Calculated properties

oxygen-deficient Dy-doped rutile TiO₂ (2 Ti-site Dy and 1 O vacancy in 8 f.u.), lowest-energy ordering found, stress-free Imm2 structure, ideal rutile setting with a ≤ b, clamped single-domain response at 0 K
functional: r²SCAN+rVV10 with PBEsol's Born charges and ε∞
remark: this method missed its lab check; undoped rutile TiO2 comes out much too soft
minimum eigenvalue of the total (electronic + ionic) dielectric tensor: 13.9
median eigenvalue of the static permittivity tensor εs: 45.2
static relative permittivity εr (maximum principal value): 46.6

Ca-doped SrTiO₃ perovskite (4 Ca replacing Sr per 8 f.u.), one quasi-random cell, (111) film at 0% biaxial strain, space group P1, pseudocubic axes a ≤ b ≤ c, single domain at 0 K and fixed strain
functional: DFT (PBEsol)
remark: the same calculation in r2SCAN+rVV10 missed its lab check; the perovskite cell's tilts and polarity may come from its cation order; a very soft mode makes the permittivity uncertain normal to the film; the cell is polar, so this may be a frozen ferroelectric's response; omits the quantum motion that keeps real SrTiO3 non-polar
minimum eigenvalue of the total (electronic + ionic) dielectric tensor: 41.3
median eigenvalue of the static permittivity tensor εs: 171
static relative permittivity εr (maximum principal value): 388